Calculated properties

collision-limit rate theory on PW6B95-D3(BJ)//ωB97X-D3(BJ) gives the gas-phase protolysis Cu(dmap)2 + H2O2 → Cu(dmap)(OOH) + Hdmap (Hdmap: 1-dimethylamino-2-propanol, dmap: 1-dimethylamino-2-propoxide) (remark: the same calculation in ωB97M-V missed its lab check on rates; no saddle was found, and the real rate may be far lower) an upper bound on log10(k∞/cm³ molecule⁻¹ s⁻¹) at 100 °C of -15.7, an upper bound on log10(k∞/cm³ molecule⁻¹ s⁻¹) at 200 °C of -13.8, an upper bound on log10(k∞/cm³ molecule⁻¹ s⁻¹) at 300 °C of -12.6 and an upper bound on log10(k∞/cm³ molecule⁻¹ s⁻¹) at 400 °C of -11.7. collision-limit rate theory on PW6B95-D3(BJ)//ωB97X-D3(BJ) predicts that the gas-phase formation of Ni(NH2)2 and HCl from Ni(NH2)Cl and NH3 by protonolysis (remark: the same calculation in ωB97M-V missed its lab check on rates; no saddle was found, and the real rate may be far lower) has an upper bound on log10(k∞/cm³ molecule⁻¹ s⁻¹) at 100 °C of -24.6, an upper bound on log10(k∞/cm³ molecule⁻¹ s⁻¹) at 200 °C of -21.4, an upper bound on log10(k∞/cm³ molecule⁻¹ s⁻¹) at 300 °C of -19.3 and an upper bound on log10(k∞/cm³ molecule⁻¹ s⁻¹) at 400 °C of -17.8. collision-limit rate theory on PBE0-D3(BJ)//ωB97X-D3(BJ) predicts that the gas-phase ligand-exchange reaction Ta(N(CH3)2)5 + Al(CH3)3 → Ta(N(CH3)2)4(CH3) + Al(N(CH3)2)(CH3)2 (remark: not checked against measurements; no saddle was found, and the real rate may be far lower) has an upper bound on log10(k∞/cm³ molecule⁻¹ s⁻¹) at 100 °C of -9.6, an upper bound on log10(k∞/cm³ molecule⁻¹ s⁻¹) at 200 °C of -9.5, an upper bound on log10(k∞/cm³ molecule⁻¹ s⁻¹) at 300 °C of -9.5 and an upper bound on log10(k∞/cm³ molecule⁻¹ s⁻¹) at 400 °C of -9.4. collision-limit rate theory on PBE0-D3(BJ)//ωB97X-D3(BJ) gives the gas-phase protolysis Co(acac)2 + (CH3)3CNH2 → Co((CH3)3CNH)(acac) + Hacac (Hacac: acetylacetone (enol), acac: acetylacetonate) (remark: the same calculation in ωB97M-V missed its lab check on rates; no saddle was found, and the real rate may be far lower) an upper bound on log10(k∞/cm³ molecule⁻¹ s⁻¹) at 100 °C of -28.0, an upper bound on log10(k∞/cm³ molecule⁻¹ s⁻¹) at 200 °C of -23.8, an upper bound on log10(k∞/cm³ molecule⁻¹ s⁻¹) at 300 °C of -21.1 and an upper bound on log10(k∞/cm³ molecule⁻¹ s⁻¹) at 400 °C of -19.1. collision-limit rate theory on PW6B95-D3(BJ)//ωB97X-D3(BJ) gives gas-phase ligand exchange between TiH2F2 and AlH3 to form TiH3F and AlH2F (remark: not checked against measurements; no saddle was found, and the real rate may be far lower; the pair may be trapped as a complex) an upper bound on log10(k∞/cm³ molecule⁻¹ s⁻¹) at 100 °C of -15.3, an upper bound on log10(k∞/cm³ molecule⁻¹ s⁻¹) at 200 °C of -13.9, an upper bound on log10(k∞/cm³ molecule⁻¹ s⁻¹) at 300 °C of -13.0 and an upper bound on log10(k∞/cm³ molecule⁻¹ s⁻¹) at 400 °C of -12.3. collision theory for hard spheres 5 Å across predicts that the gas-phase oxidative addition Rh(EtCp)(CO) + SiH2Cl2 → RhH(SiHCl2)(EtCp)(CO) (remark: not checked against measurements; no saddle was found, and the real rate may be far lower; one step's saddle wasn't found in DFT; may be far slower at low pressure) has an upper bound on log10(k∞/cm³ molecule⁻¹ s⁻¹) at 100 °C of -9.6, an upper bound on log10(k∞/cm³ molecule⁻¹ s⁻¹) at 200 °C of -9.5, an upper bound on log10(k∞/cm³ molecule⁻¹ s⁻¹) at 300 °C of -9.5 and an upper bound on log10(k∞/cm³ molecule⁻¹ s⁻¹) at 400 °C of -9.4. collision-limit rate theory on PBE0-D3(BJ)//ωB97X-D3(BJ) gives gas-phase ligand exchange between TaHCl4 and AlH3 to form TaH2Cl3 and AlH2Cl (remark: not checked against measurements; no saddle was found, and the real rate may be far lower; one step's saddle wasn't found in DFT; the pair may be trapped as a complex) an upper bound on log10(k∞/cm³ molecule⁻¹ s⁻¹) at 100 °C of -9.4, an upper bound on log10(k∞/cm³ molecule⁻¹ s⁻¹) at 200 °C of -9.3, an upper bound on log10(k∞/cm³ molecule⁻¹ s⁻¹) at 300 °C of -9.3 and an upper bound on log10(k∞/cm³ molecule⁻¹ s⁻¹) at 400 °C of -9.3. collision-limit rate theory on PW6B95-D3(BJ)//ωB97X-D3(BJ) gives the abstraction reaction MoO2Br2 + GeH3 → MoO2Br + GeH3Br in the gas phase (remark: not checked against measurements; no saddle was found, and the real rate may be far lower) an upper bound on log10(k∞/cm³ molecule⁻¹ s⁻¹) at 100 °C of -9.6, an upper bound on log10(k∞/cm³ molecule⁻¹ s⁻¹) at 200 °C of -9.5, an upper bound on log10(k∞/cm³ molecule⁻¹ s⁻¹) at 300 °C of -9.5 and an upper bound on log10(k∞/cm³ molecule⁻¹ s⁻¹) at 400 °C of -9.5. collision-limit rate theory on CCSD(T)//ωB97X-D3(BJ) gives the gas-phase formation of Hf(NH2)2F2 and HF from Hf(NH2)F3 and NH3 by protonolysis (remark: the same calculation in ωB97M-V missed its lab check on rates; no saddle was found, and the real rate may be far lower) an upper bound on log10(k∞/cm³ molecule⁻¹ s⁻¹) at 100 °C of -24.6, an upper bound on log10(k∞/cm³ molecule⁻¹ s⁻¹) at 200 °C of -21.3, an upper bound on log10(k∞/cm³ molecule⁻¹ s⁻¹) at 300 °C of -19.2 and an upper bound on log10(k∞/cm³ molecule⁻¹ s⁻¹) at 400 °C of -17.6. collision-limit rate theory on ωB97M-V//ωB97X-D3(BJ) gives the gas-phase protolysis In(CH3O)F2 + CH3OH → In(CH3O)2F + HF (remark: this method missed its lab check on rates; no saddle was found, and the real rate may be far lower) an upper bound on log10(k∞/cm³ molecule⁻¹ s⁻¹) at 100 °C of -14.6, an upper bound on log10(k∞/cm³ molecule⁻¹ s⁻¹) at 200 °C of -13.7, an upper bound on log10(k∞/cm³ molecule⁻¹ s⁻¹) at 300 °C of -13.2 and an upper bound on log10(k∞/cm³ molecule⁻¹ s⁻¹) at 400 °C of -12.8. collision-limit rate theory on ωB97M-V//ωB97X-D3(BJ) gives the gas-phase formation of Sn(CH3CH2O)Cl and HCl from SnCl2 and CH3CH2OH by protonolysis (remark: this method missed its lab check on rates; no saddle was found, and the real rate may be far lower) an upper bound on log10(k∞/cm³ molecule⁻¹ s⁻¹) at 100 °C of -17.1, an upper bound on log10(k∞/cm³ molecule⁻¹ s⁻¹) at 200 °C of -15.7, an upper bound on log10(k∞/cm³ molecule⁻¹ s⁻¹) at 300 °C of -14.7 and an upper bound on log10(k∞/cm³ molecule⁻¹ s⁻¹) at 400 °C of -14.1. collision-limit rate theory on CCSD(T)//ωB97X-D3(BJ) gives the gas-phase formation of ScH2Br and HBr from ScHBr2 and H2 by protonolysis (remark: the same calculation in ωB97M-V missed its lab check on rates; no saddle was found, and the real rate may be far lower) an upper bound on log10(k∞/cm³ molecule⁻¹ s⁻¹) at 100 °C of -39.3, an upper bound on log10(k∞/cm³ molecule⁻¹ s⁻¹) at 200 °C of -32.6, an upper bound on log10(k∞/cm³ molecule⁻¹ s⁻¹) at 300 °C of -28.3 and an upper bound on log10(k∞/cm³ molecule⁻¹ s⁻¹) at 400 °C of -25.3.